Calculated properties

Within r²SCAN on r²SCAN+rVV10 geometries, a surface C atom (bonded to 3 H, and to N of the adsorbate; 1.1 Å above the adsorbate-free surface's top heavy atom) beside reacted NF3 (split into CH3F2N (with CH3 from the slab, with no bond to the surface) and F (on Si)) on CH<sub>3</sub>-terminated α-cristobalite SiO<sub>2</sub>(101) (4.9 Si-CH<sub>3</sub>/nm²) (coverage = 0.61/nm2) (remark: other products may be lower) is found to have a Q<sub>Bader</sub> of C (ground state) of 0.28 e and an atoms-in-molecules (AIM) charge on C with the core vacancy present and its charge counted of -0.81 e.